compound, system, theory, remark, soft-mode frequency ωs in the a direction [cm-1], b-axis soft-mode frequency [cm-1], c-axis soft-mode frequency [cm-1], relative weight of the soft mode in the phonon part of the permittivity (E ∥ a), relative weight of the soft mode in the phonon part of the permittivity (E ∥ b), c-axis soft-mode contribution normalized to the c-axis ionic dielectric constant
perovskite (BaTiO₃)_8 containing 1 substitutional Si at Ti positions, "stress-free, space group R3m, pseudocubic axes a ≤ b ≤ c", DFT-LDA, "the same calculation in r2SCAN+rVV10 missed its lab check; functionals give different space groups; the cell is polar, so this may be a frozen ferroelectric's response", 132, 132, 132, 0.67, 0.67, 0.67
"TiO₂:Ga,H (rutile, 1 Ga_Ti + 1 H_i in 8 f.u.)", "lowest arrangement found, stress-free, space group P1, the ideal rutile cell's axes a ≤ b", DFT (PBEsol), "the same calculation in r2SCAN+rVV10 missed its lab check; the cell is polar, so this may be a frozen ferroelectric's response; undoped rutile TiO2 comes out much too soft", 25, 25, 86, 0.73, 0.72, 0.68
Al-doped rutile TiO₂ with 2 Al replacing Ti and 1 O vacancy per 16 formula units, "lowest arrangement found, (101) film at -2% biaxial strain, space group P1, the ideal rutile cell's axes", r²SCAN+rVV10, "this method missed its lab check; the rutile cell can't hold a distortion that may lower it; for one orientation of the dopants; the cell is polar, so this may be a frozen ferroelectric's response; r2SCAN+rVV10 missed a lab check of how strain shifts anatase's soft mode; undoped rutile TiO2 comes out much too soft", 75, 75, 65, 0.18, 0.16, 0.50
r-TiO₂ (rutile phase), "(110) film strained 25% of the way to the lattice of SnO2, space group Ima2, the ideal rutile cell's axes a ≤ b", DFT (PBEsol), "the same calculation in r2SCAN+rVV10 missed its lab check; functionals disagree on whether it's polar; the cell is polar, so this may be a frozen ferroelectric's response; r2SCAN+rVV10 missed a lab check of how strain shifts anatase's soft mode; undoped rutile TiO2 comes out much too soft", 79, 79, 37, 0.26, 0.26, 0.81
perovskite SrTiO3 with 1 Ca for Ti and 1 O vacancy in 4 formula units, "lowest arrangement found, stress-free, space group Cm, pseudocubic axes a ≤ b ≤ c", DFT-LDA, "the same calculation in r2SCAN+rVV10 missed its lab check; the perovskite cell is partly reconstructed; the cell is polar, so this may be a frozen ferroelectric's response; omits the quantum motion that keeps real SrTiO3 non-polar", 149, 128, 196, 0.15, 0.22, 0.11
perovskite (SrTiO₃)_8 containing 7 substitutional Hf at Ti positions, "one quasi-random cell, stress-free, space group P-1, pseudocubic axes a ≤ b ≤ c", DFT-LDA, the same calculation in r2SCAN+rVV10 missed its lab check; omits the quantum motion that keeps real SrTiO3 non-polar, 95, 102, 187, 0.12, 0.10, 0.23
perovskite (BaZrO₃)_8 containing 1 substitutional Ca at Ba positions, "stress-free, space group Pm, pseudocubic axes a ≤ b ≤ c", DFT (PBEsol), "the same calculation in r2SCAN+rVV10 missed its lab check; the cell is polar, so this may be a frozen ferroelectric's response", 114, 122, 128, 0.16, 0.12, 0.12
rutile TiO₂–SiO₂ with (001) superlattice ordering, "5 and 1 cation planes in turn, stress-free, space group C2/m, the ideal rutile cell's axes a ≤ b", DFT (PBEsol), the same calculation in r2SCAN+rVV10 missed its lab check; undoped rutile TiO2 comes out much too soft, 89, 89, 114, 0.16, 0.16, 0.68
anatase TiO₂ co-doped with 1 N substituting for O and 1 interstitial H per 16 formula units, "lowest arrangement found, stress-free, space group Pm, the ideal anatase cell's axes a ≤ b", DFT-LDA, the same calculation in r2SCAN+rVV10 missed its lab check, 250, 245, 344, 0.48, 0.53, 0.79
Al-substituted anatase TiO₂ with 2 Al on the Ti sublattice and 1 vacancy on the O sublattice per 8 f.u., "lowest arrangement found, (001) film at 0% biaxial strain, space group P-1, the ideal anatase cell's axes a ≤ b", r²SCAN+rVV10, this method missed its lab check; the anatase cell is partly reconstructed; r2SCAN+rVV10 missed a lab check of how strain shifts anatase's soft mode, 368, 87, 87, 0.15, 0.15, 0.13
Ruddlesden-Popper Ca3Ti2O7, "stress-free, space group Cmc21, the ideal Ruddlesden-Popper cell's axes a ≤ b", DFT-LDA, "the same calculation in r2SCAN+rVV10 missed its lab check; the cell is polar, so this may be a frozen ferroelectric's response", 136, 136, 223, 0.16, 0.16, 0.26
anatase TiO2, "(101) film at +3% biaxial strain, space group C2/m, the ideal anatase cell's axes", DFT-LDA, the same calculation in r2SCAN+rVV10 missed its lab check; r2SCAN+rVV10 missed a lab check of how strain shifts anatase's soft mode, 282, 161, 329, 0.65, 0.95, 0.96